DFT results

| formula | symmetry | functional | computed E_gap [eV] |
|---|---|---|---|
| Ru₃Os₂ZnSi₄ (ruthenium osmium zinc silicide) | P4/mmm | r²SCAN | 0.00 |
| Cu3Al4 | Ia-3d | r²SCAN | 0.00 |
| Mg₃SeS₂ | Cc | HSE | 4.08 |
| alpha-BaZrP₂O₈ | C2/m | HSE | 6.17 |
| Bi12Ta3ReO28 | P1 | HSE | 1.85 |
| NaBa₃BiO₆ (sodium barium bismuth oxide) | R-3c | HSE | 3.52 |
| Sc4N2S3 | C2/m | GW (G0W0@r²SCAN) | 2.75 |
| SrHg₁₂Cd₁₁O₂₄ (strontium mercury cadmium oxide) | C2/m | r²SCANh | 1.92 |